Calculated properties

gaseous Fe(CO)4(OH2), name: aquatetracarbonyliron | ωB97M-V without VV10//ωB97X-D3(BJ) | permanent electric dipole moment: 4.10 D
gaseous PtCp2 | PBE0-D3(BJ) | permanent electric dipole moment: 0.00 D | energy of the highest-lying occupied molecular orbital: -5.18 eV | calculated HOMO-LUMO separation: 3.50 eV | ZPE correction to the electronic energy: 438.2 kJ/mol | standard absolute molar entropy, 298 K: 408 J/(mol K) | harmonic IR peak position of the most intense band: 730 cm^-1
gaseous ZnC18H36N2S4, the monomer of Zn2(C9H18NS2)4 (C9H18NS2 has SMILES CCCCN(CCCC)C(=S)[S-]), from the crystal with space group P21/c, 4 formula units per primitive cell, an ordered model of a disordered crystal | rev-vdW-DF2 | dipole moment magnitude: 0.00 D
gaseous CF | PBE0-D3(BJ) | permanent electric dipole moment: 0.80 D | energy of the highest-lying occupied molecular orbital: -6.26 eV | calculated HOMO-LUMO separation: 3.47 eV | ZPE correction to the electronic energy: 8.0 kJ/mol | standard absolute molar entropy, 298 K: 213 J/(mol K) | harmonic IR peak position of the most intense band: 1331 cm^-1
gaseous Ru(O)H, name: hydridooxoruthenium | ωB97M-V without VV10//ωB97X-D3(BJ) | permanent electric dipole moment: 3.61 D
an isolated pair of neutral P and Pb atoms, lowest electronic state found, positive if the Pb end is positive | scalar-relativistic r2SCAN | dipole moment at a separation of 0.7 Å: -1.06 D | dipole moment at a separation of 0.8 Å: 1.31 D | dipole moment at a separation of 0.9 Å: 1.46 D | dipole moment at a separation of 1 Å: 1.14 D | dipole moment at a separation of 1.1 Å: 0.85 D | dipole moment at a separation of 1.2 Å: 0.66 D
gaseous SbMe2(NCO), name: (isocyanato)dimethylantimony | ωB97M-V without VV10//ωB97X-D3(BJ) | permanent electric dipole moment: 3.90 D
gaseous HI | ωB97X-D3(BJ) | magnitude of the dipole moment: 0.51 D
isolated system of one neutral strontium atom and one neutral lutetium atom, lowest state found, positive when the dipole vector (− to +) points toward Lu | scalar-relativistic r2SCAN | dipole moment at a separation of 2.4 Å: -2.94 D | dipole moment at a separation of 2.6 Å: -1.63 D | dipole moment at a separation of 2.8 Å: -1.26 D | dipole moment at a separation of 3 Å: -1.35 D
gaseous RuCp(OH)(CO)2 | ωB97X-D3(BJ) | magnitude of the dipole moment: 3.45 D
isolated system of one neutral argon atom and one neutral yttrium atom, lowest state found, positive when the dipole vector (− to +) points toward Y | scalar-relativistic r2SCAN | dipole moment at a separation of 0.6 Å: -0.95 D | dipole moment at a separation of 0.7 Å: 1.37 D | dipole moment at a separation of 0.8 Å: 1.30 D | dipole moment at a separation of 0.9 Å: 0.26 D | dipole moment at a separation of 1 Å: 1.48 D | dipole moment at a separation of 1.1 Å: 0.75 D
gaseous MoH2CpI | ωB97X-D3(BJ) | magnitude of the dipole moment: 3.60 D
gaseous ZnHBr | PBE0-D3(BJ) | permanent electric dipole moment: 1.54 D | energy of the highest-lying occupied molecular orbital: -8.37 eV | calculated HOMO-LUMO separation: 7.66 eV | ZPE correction to the electronic energy: 19.2 kJ/mol | standard absolute molar entropy, 298 K: 256 J/(mol K) | harmonic IR peak position of the most intense band: 441 cm^-1
gaseous Co(allyl), name: (allyl)cobalt | ωB97M-V without VV10//ωB97X-D3(BJ) | permanent electric dipole moment: 2.71 D
isolated system of one neutral chromium atom and one neutral manganese atom, lowest state found, positive when the dipole vector (− to +) points toward Mn | scalar-relativistic r2SCAN | dipole moment at a separation of 1.1 Å: -0.37 D | dipole moment at a separation of 1.2 Å: -0.45 D | dipole moment at a separation of 1.3 Å: -0.44 D | dipole moment at a separation of 1.4 Å: -0.42 D | dipole moment at a separation of 1.5 Å: -0.43 D | dipole moment at a separation of 1.6 Å: -0.49 D
isolated system of one neutral indium atom and one neutral platinum atom, lowest state found, positive when the dipole vector (− to +) points toward Pt | scalar-relativistic r2SCAN | dipole moment at a separation of 0.4 Å: 1.67 D | dipole moment at a separation of 0.45 Å: 0.46 D | dipole moment at a separation of 0.5 Å: -1.51 D | dipole moment at a separation of 0.6 Å: 0.93 D | dipole moment at a separation of 0.7 Å: -1.18 D | dipole moment at a separation of 0.8 Å: -0.82 D